Calculated properties

alpha-Al2O3 (R-3c, rhombohedral), pair made of a C-on-O substitution and a Si-on-Al substitution, charge +1, C1 symmetry, atom: the defect's C, with 1 Si and 3 Al as neighbours; r²SCAN; Einstein wavenumber ν̃_E in the stiffest direction with the remaining atoms held fixed 847 cm^-1; ν̃_E (intermediate-stiffness axis, all other atoms fixed) 589 cm^-1; lowest vibrational wavenumber from the single-atom partial Hessian (all other atoms frozen) 446 cm^-1
diamond-cubic Ge (Fd-3m, cubic), pair made of substitutional Al and interstitial F, at the measured lattice, charge 0, C1 but nearly Cs symmetry, atom: the defect's Al, with 1 F and 3 Ge as neighbours; r²SCAN (remark: the cell may be too small); Einstein wavenumber ν̃_E in the stiffest direction with the remaining atoms held fixed 428 cm^-1; ν̃_E (intermediate-stiffness axis, all other atoms fixed) 361 cm^-1; lowest vibrational wavenumber from the single-atom partial Hessian (all other atoms frozen) 350 cm^-1
4H-SiC, pair made of a F-on-C substitution and Si on the C site, 4H polytype, charge -1, C1 symmetry, atom: the defect's F, with 1 Si as neighbours; HSE06 at r²SCAN's lattice (remark: the structure may be metastable in r2SCAN); Einstein wavenumber ν̃_E in the stiffest direction with the remaining atoms held fixed 716 cm^-1
wurtzite GaN (P6_3mc, hexagonal), pair made of a B-on-Ga substitution and a N self-interstitial, charge +2, Cs symmetry, atom: the defect's N, with 2 N and 1 B as neighbours; r²SCAN; Einstein wavenumber ν̃_E in the stiffest direction with the remaining atoms held fixed 1088 cm^-1; ν̃_E (intermediate-stiffness axis, all other atoms fixed) 756 cm^-1; lowest vibrational wavenumber from the single-atom partial Hessian (all other atoms frozen) 438 cm^-1
ordered Hf0.5Zr0.5O2 (Pc, monoclinic), F-on-O substitution, polar orthorhombic phase, Hf and Zr in alternate (001) planes, charge 0, at a 3-fold site of O, C1 symmetry, atom: the defect's F, with 2 Zr, 1 Hf and 3 O as neighbours; r²SCAN; Einstein wavenumber ν̃_E in the stiffest direction with the remaining atoms held fixed 418 cm^-1; ν̃_E (intermediate-stiffness axis, all other atoms fixed) 323 cm^-1; lowest vibrational wavenumber from the single-atom partial Hessian (all other atoms frozen) 227 cm^-1
hexagonal La2O3 (P-3m1, trigonal), pair made of a N-on-O substitution and a Zr-on-La substitution, charge -2, at a 6-fold site of O, Cs symmetry, atom: the defect's N, with 1 Zr, 5 La and 4 O as neighbours; r²SCAN; Einstein wavenumber ν̃_E in the stiffest direction with the remaining atoms held fixed 493 cm^-1; ν̃_E (intermediate-stiffness axis, all other atoms fixed) 347 cm^-1; lowest vibrational wavenumber from the single-atom partial Hessian (all other atoms frozen) 319 cm^-1
zinc-blende GaAs (F-43m), Be on Ga's site next to Te on As's site, charge 0, C3v symmetry, atom: the defect's Be, with 3 As and 1 Te as neighbours; r²SCAN; Einstein wavenumber ν̃_E in the stiffest direction with the remaining atoms held fixed 483 cm^-1; ν̃_E (intermediate-stiffness axis, all other atoms fixed) 483 cm^-1; lowest vibrational wavenumber from the single-atom partial Hessian (all other atoms frozen) 397 cm^-1
beta-Ga2O3 (C2/m), Li on Ga's site next to N on O's site, charge +2, at a 3-fold site of O and a 4-fold site of Ga, C1 symmetry, atom: the defect's N, with 2 O, 1 Ga and 1 Li as neighbours; r²SCAN; Einstein wavenumber ν̃_E in the stiffest direction with the remaining atoms held fixed 901 cm^-1; ν̃_E (intermediate-stiffness axis, all other atoms fixed) 807 cm^-1; lowest vibrational wavenumber from the single-atom partial Hessian (all other atoms frozen) 375 cm^-1